With vdW-DF2, we obtain for Hf5TiSn2Ge (space group Amm2) a volume per atom of 22.0 Å^3/atom.
Calculations on Ti2Pd2GaBi (space group I-42d) with PET-OMat-S (machine-learned potential) yield a Hill-averaged shear modulus GH of 44.56 GPa, a VRH Young's modulus of 117.7 GPa, a single-crystal elastic constant C11 of 157.6 GPa, a single-crystal elastic constant C12 of 88.01 GPa, a single-crystal elastic constant C13 of 85.70 GPa and a single-crystal elastic constant C33 of 153.9 GPa.
Calculations on the point defect Si_Ge in SrCuPtGe2 (space group I-4m2) (site fraction 1/10) with HSE yield a density of electronic states g(E) within roughly 0.4 eV on either side of the Fermi level of 0.367 states/eV per atom.
With vdW-DF, we obtain for the point defect Pd_Ir in Cu3Au-type TiIr3 (site fraction 1/24) (remark: doubtful: it includes the strain energy of another functional's geometry) an energy of substitution of 0.38 eV.
With HSEsol, we obtain for the (010) surface of Ga3NP2 (space group Imm2) (10.9-Å-thick slab) a calculated energy gap of 1.10 eV.
With r2SCAN+rVV10, we obtain for the point defect Ni_Pt (10-fold site) in CaPt4Ga6 (space group P-6m2) (site fraction 1/12) (remark: doubtful: it includes the strain energy of another functional's geometry) an energy of substitution of 1.07 eV.
Calculations on the point defect Cd_Ni in SrLaNiO4 (space group I4mm) (site fraction 1/5) with r²SCAN (remark: doubtful: two programs disagree under PBEsol) yield an energy of substitution of 1.52 eV.
Calculations on the (11-20) surface of NaAcTe2 (space group R-3m) (7.1-Å-thick slab) with N12-SX yield a VBM depth below vacuum of 4.28 eV.